Simulation summary

At the rev-vdW-DF2 level, diffusion of the interstitial H along the coincidence interface of C54 TiSi2(001) with two sheets of graphene (matched at 1:4 surface cells, rotated by 0.1°, graphene strained by -2.8% and -3.4%, with a the shortest axis and c the longest) (remark: the same calculation in r2SCAN missed its lab check; an idealized interface) shows a segregation energy referenced to the identical defect in bulk TiSi2 (negative values favor segregation) of -0.68 eV.

According to RPBE, diffusion of the Ti vacancy along the coincidence interface of C54 TiSi2(001) with N-terminated wurtzite AlN(000-1) (4:9 surface cell match, 0.1° rotation, AlN strained by 2.5% and 1.9%, a < b < c setting) (remark: the same calculation in r2SCAN missed its lab check; an idealized interface) has a segregation energy referenced to the identical defect in bulk TiSi2 (negative values favor segregation) of -1.85 eV.